* a parallel bilayer of MoSe2 in AbA BcB stacking, at +4% biaxial strain, sites lettered from the bottom, anions in capitals: r²SCAN+rVV10 (remark: not checked against measurements) interlayer spacing between the facing atomic planes 3.172 Å, electrostatic potential step (vacuum above minus below) -62.8 mV, interlayer shear mode of rigid layers 17.5 cm-1, interlayer breathing mode of rigid layers 29.6 cm-1, splitting of the top two valence bands at K 67 meV, mean electrostatic potential at the upper layer's atoms minus the lower's -61.0 mV
* an antiparallel bilayer of HfSe2 in AbC AcB stacking, under a vertical pressure of 2 GPa, sites lettered from the bottom, anions in capitals: rev-vdW-DF2 (remark: not checked against measurements; sensitive to the choice of valence shells) interlayer spacing between the facing atomic planes 2.886 Å
* bilayer SnS2 (antiparallel, AbC AcB stacking), compressed along the stacking direction at 8 GPa, stacking written bottom first, anions in caps: rev-vdW-DF2 (remark: not checked against measurements; sensitive to the choice of valence shells) interlayer spacing between the facing atomic planes 2.297 Å
* a parallel bilayer of MoS2 in AbA BcB stacking, at +4% biaxial strain, sites lettered from the bottom, anions in capitals: optB86b-vdW (remark: not checked against measurements; sensitive to the choice of valence shells) interlayer spacing between the facing atomic planes 2.974 Å
* rhombohedral-stacked WSe2 bilayer in the AbA BcB configuration, anion sites in capitals, lowest plane first, at a biaxial strain of -1%: rev-vdW-DF2 (remark: not checked against measurements; sensitive to the choice of valence shells) interlayer spacing between the facing atomic planes 3.200 Å
* rhombohedral-stacked WS2 bilayer in the AbA BcB configuration, registry given bottom first, anions in caps: optB86b-vdW (remark: not checked against measurements; sensitive to the choice of valence shells) interlayer spacing between the facing atomic planes 3.069 Å
* an antiparallel bilayer of SnSe2 in AbC AcB stacking, under a vertical pressure of 2 GPa, sites lettered from the bottom, anions in capitals: LDA (remark: not checked against measurements) interlayer spacing between the facing atomic planes 2.496 Å, electrostatic potential step (vacuum above minus below) 53.1 mV, interlayer shear mode of rigid layers 27.6 cm-1, interlayer breathing mode of rigid layers 43.3 cm-1, mean electrostatic potential at the upper layer's atoms minus the lower's 61.0 mV
* bilayer of α-In2Se3 (fourfold side down) in AbBcA BcCaB stacking, registry given bottom first, anions in caps: r²SCAN+rVV10 (remark: rough, as the gap is nearly or fully closed; a layer's own planes slip at some shifts, so it may keep its form only by symmetry) interlayer spacing between the facing atomic planes 3.070 Å, interlayer shear mode of rigid layers 12.5 cm-1, interlayer breathing mode of rigid layers 20.3 cm-1